The reaction [C4H9O3P]H* + MoO2Cl2 → [C4H9O3P]MoOCl2(OH)* at a full inhibitor layer of butylphosphonic acid (bound by BuPO3H2 → PC4H10O3* + ½ H2; 5.6 per nm²) on bare TiN(100) (1.78 nm² cell) was studied in optB88-vdW//r2SCAN+rVV10 (remark: not checked against measurements), where its reaction energy to the adsorbed products, relative to the separated reactants equals 2.16 eV.
Within PBE0-D3(BJ), the gas-phase reaction SiI3CH2CHCH2 → SiI2CH2CHCH2 + I (remark: not checked against measurements) is found to have an enthalpy of reaction at 298 K of 285.8 kJ/mol and an entropy change on reaction at a temperature of 298 K and a pressure of 1 bar of 141 J/(mol K).
An In atom (bonded to 4 O and 1 H; to 4 O without the defect; 2.03 Å from the defect) at an O vacancy holding one H (charge -1; as H on metal; the missing O was bonded to 2 In and 2 Zn; nearest metals Zn at 1.9 Å, In at 2.1 Å, In at 2.1 Å, Zn at 2.5 Å and In at 3.2 Å) in a-InGaZnO (In:Ga:Zn = 5:1:6) was studied in r2SCAN (remark: not checked against measurements; a learned potential made the glass; it may ionize in a larger cell; metals trap two of the electrons, and in HSE06 such forms are almost never as stable as charge +1; without the cell's charged background, about 0.2 eV higher per unit of positive charge; with the core hole its sign may differ), where its initial-state In 1s core-level shift (CLS) from the mean In binding energy in the defect-free film equals 0.62 eV and its defect-induced initial-state shift in the In 1s binding energy of the same atom equals 0.39 eV.
Within ωB97X-D3(BJ), the transition state of the gas-phase ligand exchange Rh(acac)3 + BH3 → RhH(acac)2 + BH2OC(CH3)(CHC(CH3)(O)) (singlet path, step 2 of 2; acac: acetylacetonate) is found to have an absolute value of the imaginary frequency of 36 cm⁻¹ and a net Hirshfeld charge on the first reactant moiety of 0.01 e.
the sodium–xenon neutral-atom pair in isolation (lowest electronic state found, relative to the separate atoms) was studied in scalar-relativistic LDA (remark: not checked against measurements), where its pair interaction energy at an interatomic distance of 0.6 Å equals 668.6 eV, its pair interaction energy at an interatomic distance of 0.7 Å equals 417.2 eV, its pair interaction energy at an interatomic distance of 0.8 Å equals 259.4 eV, its pair interaction energy at an interatomic distance of 0.9 Å equals 162.9 eV, its pair interaction energy at an interatomic distance of 1 Å equals 105.4 eV and its pair interaction energy at an interatomic distance of 1.1 Å equals 70.92 eV.
Within ωB97M-V//ωB97X-D3(BJ), the gas-phase dissociation SbH2(NEtMe)⁻ → SbH2 + NEtMe⁻ (remark: not checked against measurements; the ion is at best metastable) is found to have a 0 K dissociation energy of 1.16 eV.
Within r2SCAN, an O atom (bonded to 2 Ga and 1 Zn; 3.34 Å from the defect) at an O vacancy holding two H (charge +2; as one H on metal and a hydroxyl; the missing O was bonded to 1 Ga and 2 Zn; nearest metals Ga at 2.1 Å, Zn at 2.2 Å, Zn at 2.5 Å, Zn at 3.3 Å and Ga at 3.9 Å) in a-InGaZnO4 at a low density of 5.53 g/cm³ (remark: such values missed their lab check; a learned potential made the glass) is found to have a C_Q (e²qQ/h) of ¹⁷O of 4.50 MHz and an electric-field-gradient (EFG) asymmetry η of 0.49.
Within transition-state theory on r2SCAN+rVV10, the reaction N-H* + MoCl5 → N-MoCl4* + HCl at a full inhibitor layer of 2,2,6,6-tetramethyl-3,5-heptanedione (enol) (bound by Hthd + NH2* → C11H19O2* + NH3; 1.7 per nm²), less one molecule per cell, on amorphous Si3N4 with 4.3 NH2 and 4.3 NH per nm² (1.16 nm² cell, gas at 10 Pa) (remark: not checked against measurements; an unconfirmed saddle; its edge-sharing tetrahedra may be unusually reactive; one patch of a glass that a learned potential made; the reference layer relaxed to a lower form; the slab has a lower form; with estimated vibrations) is found to have a log10 of the backward rate constant (s⁻¹) at 400 °C of 10.2 and a log10 of the reaction probability per impingement at T = 400 °C of -0.3.
PbPt2O4 [P-1] (r2SCAN structure, axes a < b < c) was studied in r2SCAN + Boltzmann transport with a constant mean free path (remark: this method missed its lab check; the bands' parts of the mean Hall coefficient nearly cancel, so unequal scattering could change even its sign; so anisotropic that a polycrystal's value can lie far from the mean), where its Hall carrier concentration n_H at 295 K (from the magnitude of the mean R_H) equals 2.62 ×10²² cm⁻³ and its μ_Hall/ℓ (T = 295 K, MFP ℓ in nm) equals 0.836 cm² V⁻¹ s⁻¹.
interstitial Cu in amorphous MoN (relaxed from the largest voids, mean over sites) was studied in r2SCAN (remark: a learned potential made the glass), where its Cu Bader charge at the local minimum equals 0.46 e, its atoms-in-molecules (AIM) volume of Cu at its stable site equals 11.1 Å^3, its magnetic moment of Cu at rest equals 0.0 μB and its shortest Cu–X distance (X = any atom), relaxed geometry equals 1.98 Å.
the gas-phase DEA channel Bi(SiH3)2 + e⁻ → Bi(SiH3)⁻ + SiH3 was studied in CCSD(T)//ωB97X-D3(BJ) (remark: not checked against measurements), where its E_th (thermochemical, 0 K) equals 0.30 eV.
A Ga atom (neighbours O at 1.77, 1.82, 1.87 and 1.88 Å; nearest metal Ga at 2.80 Å; 5.43 Å from the defect) at an O vacancy holding one H (charge 0; as H on metal; the missing O was bonded to 3 Ga; nearest metals Ga at 1.7 Å, Ga at 1.8 Å, Ga at 2.4 Å, Ga at 3.0 Å and Ga at 3.2 Å) in amorphous Ga2O3 was studied in HSE06 on r2SCAN geometries (remark: a learned potential made the glass; this form is never the stable one in HSE06), where its s-orbital spin population in the atom's PAW sphere equals 0.001 electrons, its spin-up minus spin-down p occupancy of the atom's PAW sphere equals 0.002 electrons and its d contribution to the atomic spin moment inside the PAW sphere equals 0.001 electrons.
single Cr atom on unsupported 1H-phase TaS2 monolayer with one Ta atom removed (where it lands) was studied in rev-vdW-DF2 (remark: the same calculation in r2SCAN+rVV10 missed its lab check), where its magnitude of z relative to the sheet midplane equals 0.00 Å.
A C atom (in C2H6ClSi; bonded to 3 H and Si; one of 2 alike) of reacted SiMe2Cl2 (split into C2H6ClSi (on Si) and Cl (on Si)) on bare Si(100), with buckled dimers (p(2×2)) (coverage 0.85 per nm²) was studied in r2SCAN+rVV10 (remark: other products may be lower), where its bonded C–H distance equals 1.09 Å, its bonded C–Si distance equals 1.86 Å and its z − z(top heavy atom of the adsorbate-free surface) equals 2.8 Å.
Within r2SCAN+rVV10, the reaction OH* + pyrrole → NC4H4* + H2O on methyl-functionalized amorphous SiO2 (model of SiOCH) with 2.8 Si-CH3/nm² and 1.4 OH/nm² (1.45 nm² cell) (remark: this method missed its lab check on barriers; one patch of a glass that a learned potential made; the slab may have a lower form) is found to have an activation energy from the adsorbed state of 2.01 eV and a ΔE_TS (vs. separated reactants) of 1.31 eV.
A vacant Ga site in zinc blende gallium phosphide [F-43m] (charge -1, spin 1, about C3v symmetry, nucleus: P with 3 Ga at 2.34 to 2.36 Å, with the most spin, mean of 3 alike) was studied in PBEsol on HSE06 geometries, where its ∫(ρ↑ − ρ↓) dV over the atom's Voronoi cell equals 0.356 electrons.
Within LAK on r2SCAN geometries, an O atom (bonded to 2 In and 1 Ga; 3.00 Å from the defect) at an O vacancy holding two H (charge +2; as one H on metal and a hydroxyl; the missing O was bonded to 2 In and 1 Ga; nearest metals Ga at 1.9 Å, In at 2.1 Å, In at 2.2 Å, Ga at 3.2 Å and Ga at 3.2 Å) in a-InGaZnO (In:Ga:Zn = 1:3:2) (remark: such values missed their lab check; a learned potential made the glass) is found to have a C_Q (e²qQ/h) of ¹⁷O of 5.33 MHz.
the iron–thallium neutral-atom pair in isolation (lowest electronic state found, the interaction energy over the bare nuclei's repulsion) was studied in scalar-relativistic r2SCAN (remark: not checked against measurements; lacks spin-orbit coupling, which matters here), where its screening function at an interatomic distance of 1.6 Å equals 0.000730, its screening function at an interatomic distance of 1.8 Å equals 0.000301, its screening function at an interatomic distance of 2 Å equals 6.85e-05, its screening function at an interatomic distance of 2.2 Å equals -5.58e-05 and its screening function at an interatomic distance of 2.4 Å equals -0.000117.
the decomposition of SiH3I* into SiH2I* and H* over Si/Ti-terminated TiSi2(131) in the C54 phase (lattice constants ordered a < b < c) was studied in rev-vdW-DF2 (remark: it probably has a faster way to split), where its d_TS(Si-H), breaking bond equals 1.92 Å, its magnitude of the TS imaginary frequency with the slab atoms held fixed equals 138 cm⁻¹, its net adsorbate charge at the transition state from Bader analysis equals -0.81 e and its ZPE correction to the forward barrier equals -0.07 eV.
Sn-doped BaTiO3 perovskite (2 Sn replacing Ti per 8 f.u.) (one quasi-random cell, stress-free, space group Cm, pseudocubic axes a ≤ b ≤ c) was studied in PBEsol on r2SCAN+rVV10 geometries (remark: not checked against measurements), where its average Born effective charge of Ti along the a axis equals 6.02 e, its average Born effective charge of Ti along the b axis equals 6.02 e, its avg. Ti Born effective charge (BEC, cc component) equals 5.59 e, its average Born effective charge of O along the a axis equals -2.86 e, its average Born effective charge of O along the b axis equals -2.86 e and its avg. O Born effective charge (BEC, cc component) equals -2.72 e.
Within r2SCAN+rVV10, Hf(NMe2)4 adsorbed on chlorinated rutile TiO2(110), with 2.6 terminal Cl and 2.6 bridging Cl per nm² (coverage 0.87 per nm², intact) (remark: partly dissociated, with a bond stretched by over 18%; the gap nearly closes, so it's sensitive to the cell and method; at best metastable, as a reacted form is lower in r2SCAN+rVV10) is found to have a shortest Hf_ads–Cl_surf bond distance of 2.65 Å, a shortest N_ads–Ti_surf bond distance of 2.12 Å, a largest Δd(Hf-N) on adsorption of 0.381 Å, a largest Δd(C-N) on adsorption of 0.033 Å and a largest Δd(C-H) on adsorption of -0.011 Å.
Within HISS, interstitial C near the interface of SiO2 on the polar faces of 4H-SiC (0.9 Å into the amorphous SiO2 from interface 2, the C face, (000-1), of 4H-SiC against SiO2, bonded to 2 O + 1 Si at charge +1, bonded to 2 O + 2 Si at charge -2) (remark: one site in one model; includes a wider rearrangement of the stack; the defect moves or rebonds away from this site; its depth differs with its charge; the same calculation in HSE06 missed its lab check) is found to have an effective correlation energy U (negative for negative-U behavior), charge state 0 of 3.84 eV.
lithium tantalate (LiTaO3) [R3c] (LiNbO3-type structure, in tension along [2-1-13], other stresses relaxed) was studied in r2SCAN, where its Young's modulus E in the linear elastic regime equals 243 GPa.
the reactant complex of the gas-phase ligand exchange SiH3N(CH3)2 + Al(CH3)3 → SiH3CH3 + Al(N(CH3)2)(CH3)2 (singlet) was studied in ωB97X-D3(BJ), where its silicon–nitrogen distance for the bond that the reaction cleaves equals 1.78 Å, its MBO(Si–N) for the bond broken during the reaction equals 0.89, its aluminum–carbon distance for the bond that the reaction cleaves equals 1.98 Å, its MBO(Al–C) for the bond broken during the reaction equals 1.03, its Si–C distance (bond formed in the reaction) equals 3.30 Å and its Mayer bond index of the Si-C bond that the reaction creates equals 0.04.
Shear displacement of 1/2[1-10] across the (111) slip plane in boron nitride (BN) [F-43m] (in the shuffle set, under 3% compressive strain along the plane's normal, counting the work against that constant stress) was studied in r2SCAN (remark: not checked against measurements), where its γ_us (normal and lateral relaxation) equals 7680 mJ/m² and its normalized displacement at the GSFE curve maximum, with sideways relaxation also allowed equals 0.5.
Within HSE06+rVV10 on r2SCAN+rVV10 geometries, lone lithium adatom on suspended monolayer 1H-WSe2 with one oxygen dopant replacing an Se atom of the upper face (remark: the same calculation in r2SCAN+rVV10 missed its lab check) is found to have a binding energy at the most stable site, relative to the free atom (positive = bound) of 1.70 eV, a saddle-point energy for permeation relative to the free atom of 2.13 eV, a ΔE_min (ref. adatom on pristine sheet) of -0.52 eV and an energy at the through-sheet saddle point with respect to an adatom on the defect-free sheet of 3.31 eV.
Within optB88-vdW on rev-vdW-DF2 geometries, an ordered monolayer of the thiol C4H10S (R-SH → RS* + ½ H2, R = butyl) on clean Pt(111) single-crystal surface (4.28 molecules per nm², 2 per cell) (remark: this kind of calculation missed its lab check; such changes were mostly too negative; noisy by about 0.05 eV) is found to have a WF shift vs. uncoated substrate of -2.20 eV.
Within r2SCAN-D4//ωB97X-D3(BJ), the addition reaction MoOCl3 + SiH4 → MoH(SiH3O)Cl3 in the gas phase (remark: not checked against measurements) is found to have a ΔH_rxn at 298 K of -25.6 kJ/mol.
Within one-shot HSE06 on r2SCAN+rVV10 orbitals and geometries, a free-standing (11-20) film of 5 cation layers cut from hexagonal (P-3m1) La2O3 (indexed on a 3.9 × 3.9 × 6.1 Å cell, bare) (remark: not checked against measurements; the k-mesh can miss a band edge) is found to have an electron affinity from the bulk CBM, averaged over both surfaces of -0.31 eV.
the reaction SiH3F* → SiH3* + F* on Si-terminated NbSi2(10-12) was studied in RPBE//rev-vdW-DF2 (remark: not checked against measurements), where its ΔE of reaction with adsorbates at infinite separation equals -0.04 eV.
Within LDA, Al-substituted polar orthorhombic ZrO2 with Al on 6.25% of cation sites and 1.56% of the O sites vacant to compensate it ((111) film at 0% biaxial strain, one quasi-random Zr30Al2O63 cell, single domain, axis 1 the long one and 3 along the polarization as counted from fluorite) (remark: not checked against measurements) is found to have a C44 of 68 GPa, a C55 of 52 GPa and a C66 of 100 GPa.
Within r2SCAN-D4/SMD//B3LYP-D4, the aqueous cleavage of the Si-Si bond of Si(SiH3)(OH)F-SiH3 (a cluster model of silicon) by HF (3 further explicit waters, etchant at 1 mol/L, associative path) (remark: this method missed its lab check) is found to have a ΔG(separated reactants → reactant complex) at 25 °C of 14.7 kJ/mol, a G_rel of the 1st TS (Si–F formation with 2-fold H transfer, 25 °C, separated reactants as reference) of 27.4 kJ/mol, a relative free energy ΔG of the adduct IM1 at 25 °C (separated reactants taken as zero) of 20.9 kJ/mol, a G(TS2) − G(separated reactants) for the Si–Si bond-breaking step at 25 °C of 69.7 kJ/mol, a ΔG(IM2) relative to isolated reactants (bond cleaved, new group on central atom, T = 25 °C) of 50.4 kJ/mol and a G(product complex) − G(separated reactants) at 25 °C of -102.7 kJ/mol.